Calculated properties

| Compound | Theory | Remark | ΔE_hop, easy direction [eV] |
|---|---|---|---|
| one W atom adsorbed on Ta(110) containing 25 at.% W in the topmost layer | GGA-PBEsol | not checked against measurements; the added element's arrangement is assumed | 1.423 |